First-principles data

At the PET-OMat-S (machine-learned potential) level, GaNiPdMn (No. 119) (remark: without LO-TO splitting) shows a highest zone-center phonon of 234 cm-1. At the DFT-LDA level, the (11-20) surface plane of AlNiPdHf (No. 187) (6.2 Å film) shows a work function of 4.34 eV. At the r2SCAN meta-GGA level, a neutral Y vacancy in CuY2Mg3 (No. 166) (24-atom cell, from the pure elements) shows a formation energy of 1.88 eV. According to DFT (PBEsol), the (001) surface plane of Zn2PdBa (No. 63) (7.6 Å film) has a work function of 3.52 eV. At the DFT (PBEsol) level, the (100) surface of Ir2CoNi (I-4m2) (7.2 Å film) shows a mean distance to the nearest neighbour of 2.499 Å, a distance between the film's outermost nuclei of 5.354 Å and a shortest distance between two atoms of 2.480 Å. At the DFT (PBEsol) level, a neutral Ga vacancy (site 2 of 2) in CdGa2Se2Te2 (P1) (35-atom cell, from the pure elements) shows a formation energy of 2.76 eV. According to r2SCAN meta-GGA, CsKIn2Pb2 (P4mm) (remark: doubtful) has a density of states within about 0.4 eV of the Fermi level of 0.194 states/eV per atom. According to HSE06 hybrid DFT, a (110) slab of Au3Pt (about 8 Å thick ({100} on the underlying cubic axes), with Ag for the outermost Au) has a work function of 4.42 eV. At the HSE03 level, SnTiZrS6 (No. 156) shows a computed widest gap near the Fermi level of 1.060 eV and a computed gap between filled and empty levels of 1.060 eV. At the HSE06 hybrid DFT level, SnNi4GeS8 (No. 216) shows a computed band gap of 0.00 eV. At the r2SCAN meta-GGA level, a neutral Ni vacancy (next to 8 Al, 1 Ir and 5 Ni) in Al6Ni3Pt2Ir (No. 99) (48-atom cell) (remark: doubtful: a reported test of magnetic order or of stability may not show what is said of it) shows a density of states within about 0.4 eV of the Fermi level of 0.346 states/eV per atom. According to HSE06+D3(BJ), a sheet of Hf3Ti2S10 (C2/m) (1 layer) has an ionization potential of 6.74 eV.